Calculated properties

With PET-OMat-S (machine-learned potential), we obtain for Ti4RhPd [P4/mmm] (-2% biaxial strain in the (001) plane) (remark: without LO-TO splitting) a highest-frequency Γ mode without LO–TO splitting of 322 cm^-1. Calculations on SnCdLi2Te3Se [Cm] with DFT-PBEsol (remark: without LO-TO splitting) yield a highest-frequency Γ mode without LO–TO splitting of 366 cm^-1. Calculations on CoTa3 [P4/mmm] with SOGGA yield an average volume per atom of 15.7 Å^3/atom. With DFT-PBEsol, we obtain for γ''-Ni3Nb [I4/mmm] a (ρλ)_ab of 11.59 10⁻¹⁶ Ω m² and a ρ0λ along c of 18.38 10⁻¹⁶ Ω m². Calculations on Mo3WSe8 [P-6m2] with rVV10 (remark: without LO-TO splitting) yield a highest-frequency Γ mode without LO–TO splitting of 331 cm^-1. With DFT-HSE06, we obtain for GaCsTe2 [P-1] (remark: doubtful: it includes the strain energy of another functional's geometry) a relative energy vs. the C2/c polymorph of -0.190 meV atom⁻¹. With TPSSh, we obtain for PbCO2Cl [C2/m] a calculated direct gap Eg,dir of 4.045 eV. With PBE0, we obtain for HgZn5Te6 [P3m1] a calculated direct gap Eg,dir of 1.995 eV. Calculations on Ni6SnAs [P4/mmm] with PET-OMat-S (machine-learned potential) yield an average volume per atom of 12.2 Å^3/atom. With r2SCAN+D3(BJ), we obtain for Bi2S2Te [C2/m] an average volume per atom of 28.8 Å^3/atom. With DFT-PBEsol, we obtain for WLuN3 [P2_1/m] a hole effective mass mh* harmonically averaged over directions of 0.689 m_e, a G_VRH of 44.66 GPa, an E_VRH of 114.2 GPa, a Poisson's ratio (Voigt–Reuss–Hill average) of 0.279 and a longitudinal sound velocity vl (polycrystalline) of 4.003 km/s. With Hartree-Fock, we obtain for Sn5PbS2Se2Te2 [Amm2] (remark: doubtful: it includes the strain energy of another functional's geometry) an excess enthalpy over a mechanical mixture of I4mm Pb3SSeTe and I4mm Sn3SSeTe of 5.481 meV atom⁻¹. With DFT-PBEsol, we obtain for ZrNi4Ga [F-43m] (remark: without LO-TO splitting) a highest-frequency Γ mode without LO–TO splitting of 391 cm^-1. With DFT-HSE06, we obtain for AlGaN2 [R3m] (at 6 GPa) an average volume per atom of 10.6 Å^3/atom. Calculations on Sn2ZnCuBa2 [P-6m2] with DFT-PBEsol yield a lowest optical phonon frequency at Γ (imaginary shown as negative) of 53.97 cm^-1, a phonon-limited basal-plane resistivity at 300 K of 24.41 micro-ohm cm, a phonon-limited electrical resistivity ρc at 300 K of 1911 micro-ohm cm, an electron-phonon coupling constant λ of 0.246 and an electron mean free path λ (300 K) of 10.57 nm. Calculations on AlGa2Rh3 [P4/mmm] with DFT-r2SCAN yield an average volume per atom of 13.4 Å^3/atom. With DFT-r2SCAN, we obtain for Al3AgTi2 [Cmmm] (-1.5% biaxial strain in the (010) plane) an average volume per atom of 15.7 Å^3/atom. With DFT (LDA), we obtain for WN2 [Fd-3m] (+3.6% biaxial strain in the (001) plane, other dimensions held) a strain-induced change in total energy of 50.06 meV atom⁻¹ and an average in-plane normal stress (+ tensile, − compressive) of 8.746 GPa. With DFT-HSE06, we obtain for CuIrCa2C [P4/mmm] a heat of formation of -0.20 eV atom⁻¹. With SCAN, we obtain for Sn2Si8GeC [Cm] (remark: doubtful: it includes the strain energy of another functional's geometry) a heat of formation of 0.20 eV atom⁻¹. Calculations on Pb3SSe2 [C2/c] with PET-OMAD-S (machine-learned potential) (remark: without LO-TO splitting) yield a highest-frequency Γ mode without LO–TO splitting of 175 cm^-1. Calculations on W3Ta2Ge [R-3m] with DFT-r2SCAN yield a room-temperature resistivity of 20.5 micro-ohm cm. With DFT-HSE06, we obtain for AlIn2P2As [P3m1] a calculated direct gap Eg,dir of 1.818 eV. With DFT (LDA), we obtain for Ba3Al2MoO9 [P-3m1] a calculated bandgap of 1.55 eV.